DFT results

Compound & Symmetry & System & Method & Result \\
\hline
Al$_6$CuNi & P-6m2 & - & LDA & near-Fermi-level density of states (DOS, window half-width ≈ 0.2 eV) 0.497 states/eV per atom \\
ordered W$_{0.5}$Mo$_{0.5}$STe & Pm & -0.8% uniaxial strain along [010] & vdW-DF-cx & theoretical energy gap 0.00 eV \\
ordered ZnS$_{0.2}$Se$_{0.8}$ & R3m & -0.5% biaxial strain in the (0001) plane & WC & effective mass of electrons 0.11 m₀ \\
CdGePAs & R3m & - & PBEsol & unit-cell parameter a 4.070 Å; lattice parameter c 20.18 Å; ρ$_{calc}$ 5.006 g/cm³; average nearest-neighbor distance ⟨d$_{NN}$⟩ 2.447 Å \\